First-principles data

| compound | case | theory | remark | result |
|---|---|---|---|---|
| (CH$_3$)$_3$CNH$_2$(a) → CH$_3$C(CH$_2$)(CH$_3$)NH$_2$(a) + H(a) on Ru(0001) precovered with 1.3 1,5-COD/nm² | 1.59 nm² cell, cod: 1,5-cyclooctadiene | r2SCAN+rVV10//rev-vdW-DF2 | the same calculation in rev-vdW-DF2 missed its lab check on clean surfaces' barriers; any barrier to entering the layer is left out | energy of the transition state relative to the gas-phase reactant -0.69 eV |
| SiH$_4$* → SiH$_3$* + H* on I-precovered, Si-terminated tetragonal MoSi$_2$(112) (6.5 I/nm²) | slab cell with a surface area of 1.24 nm² | optB88-vdW//rev-vdW-DF2 | the same calculation in rev-vdW-DF2 missed its lab check on clean surfaces' barriers; the layer has a lower arrangement that the search missed; the surface itself rearranges | energy of the transition state relative to the gas-phase reactant 1.02 eV |
| reaction Ir(hfac)(CO)2* → Ir(CO)2* + hfac* on Ir(211) precovered with 7.7 CO per nm² | 1.82 nm² cell, hfac: hexafluoroacetylacetonate | rev-vdW-DF2 | this method missed its lab check on clean surfaces' barriers; only an estimate, as no saddle converged | energy of the transition state relative to the gas-phase reactant -0.99 eV; energy of the transition state less that on the clean surface, both relative to the gas 2.91 eV |
| dissociation of adsorbed SiH$_2$Cl$_2$ into adsorbed SiHCl$_2$ and adsorbed H on the Si-terminated (011) surface of IrSi (b < a < c setting) precovered with 10.2 F per nm² | slab cell with a surface area of 1.57 nm² | rev-vdW-DF2 | this method missed its lab check on clean surfaces' barriers; the layer has a lower arrangement that the search missed; the surface itself rearranges; counts from the reactant's rearranged layer; the search may have missed a lower arrangement of the layer; may include a further rebuilding of the surface | energy of the transition state relative to the gas-phase reactant 0.34 eV |
| elementary step Mo((CH$_3$)$_3$CN)2(N(CH$_3$)$_2$)2(ads) → Mo((CH$_3$)$_3$CN)2(CH$_3$NCH$_2$)(N(CH$_3$)$_2$)(ads) + H(ads) on CO-precovered Mo(110) (9.1 CO nm⁻²) | slab cell with a surface area of 1.75 nm² | r2SCAN+rVV10//rev-vdW-DF2 | the same calculation in rev-vdW-DF2 missed its lab check on clean surfaces' barriers; any barrier to entering the layer is left out | energy of the transition state relative to the gas-phase reactant -0.91 eV |
| dissociation of adsorbed CoCl$_2$ into adsorbed CoCl and Cl on CH$_3$-precovered Co/Si-terminated CoSi(100) (6.8 CH$_3$/nm²) | slab cell with a surface area of 1.17 nm² | RPBE//rev-vdW-DF2 | the barrier may be too high, as the path starts above the reactants' lowest state; the layer rearranges into a higher form than its reference, and a lower one may exist | energy of the transition state relative to the gas-phase reactant -0.37 eV; energy of the transition state less that on the clean surface, both relative to the gas 1.74 eV |
| the reaction Pt(CH3)3(Cp)* → Pt(CH2)(CH3)2(Cp)* + H* on Si-terminated PtSi(011) (axes b < a < c) precovered with 2.5 H per nm² | 1.58 nm² cell | RPBE//rev-vdW-DF2 | any barrier to entering the layer is left out | energy of the transition state relative to the gas-phase reactant 1.43 eV |
| SiH$_2$I$_2$(ads) → SiHI$_2$(ads) + H(ads) on TaSi$_2$(10$\bar{1}$2) (Si termination, F precoverage 15.7 nm⁻²) | slab cell with a surface area of 1.53 nm² | r2SCAN+rVV10//rev-vdW-DF2 | the same calculation in rev-vdW-DF2 missed its lab check on clean surfaces' barriers; the layer has a lower arrangement that the search missed; the surface itself rearranges; the layer rearranges into a lower form than its reference; the search may have missed a lower arrangement of the layer; may include a further rebuilding of the surface | energy of the transition state relative to the gas-phase reactant 0.64 eV |
| reaction Sc(Me-amd)Cp2* → Sc(Me-amd)(Cp)* + (Cp)* on Al/Sc-terminated Al3Sc(111) precovered with 15.3 Al per nm² | 2.03 nm² cell, Me-amd: N,N'-dimethylacetamidinate | RPBE//rev-vdW-DF2 | the surface itself rearranges; the layer rearranges into a higher form than its reference, and a lower one may exist; the path may rise further; only an estimate, as no saddle converged | energy of the transition state relative to the gas-phase reactant 1.81 eV |
| NbF$_5$(ads) → NbF$_4$(ads) + F(ads) on Si-terminated NbSi$_2$(10$\bar{1}$2), CH$_3$-precovered at 6.5 nm⁻² | slab cell with a surface area of 1.53 nm² | rev-vdW-DF2 | this method missed its lab check on clean surfaces' barriers; the surface itself rearranges; the layer rearranges into a higher form than its reference, and a lower one may exist; may include a further rebuilding of the surface; only an estimate, as no saddle converged | energy of the transition state relative to the gas-phase reactant 0.61 eV |
| the reaction NiCl2* → NiCl* + Cl* on Ni-terminated δ-Ni2Si(100) (axes b < a < c) precovered with 9.6 O per nm² | 1.05 nm² cell | RPBE//rev-vdW-DF2 | the layer has a lower arrangement that the search missed; the barrier may be too high, as the path starts above the reactants' lowest state; the surface itself rearranges; the layer rearranges into a higher form than its reference, and a lower one may exist; may include a further rebuilding of the surface; the saddle is mainly another motion than the bond's breaking | energy of the transition state relative to the gas-phase reactant -1.33 eV; energy of the transition state less that on the clean surface, both relative to the gas 1.19 eV |
| elementary step AlI* → Al* + I* on the mixed Al/Rh-terminated RhAl(110) surface bearing 7.9 pre-adsorbed P per nm² | slab cell with a surface area of 1.01 nm² | r2SCAN+rVV10//rev-vdW-DF2 | the same calculation in rev-vdW-DF2 missed its lab check on clean surfaces' barriers; the layer has a lower arrangement that the search missed; the surface itself rearranges; counts from the reactant's rearranged layer; the search may have missed a lower arrangement of the layer | energy of the transition state relative to the gas-phase reactant -1.20 eV; energy of the transition state less that on the clean surface, both relative to the gas 1.92 eV |